DFT results

crystal  case  method  N↑ − N↓ summed over all Si atoms [electrons]  N↑ − N↓ summed over all Te atoms [electrons]
diamond cubic silicon  Te–vacancy pair (V_{Si}–Te_{Si}), q = +1, S = 1/2, approximate Cs symmetry  hybrid DFT (HSE06)  0.99  0.01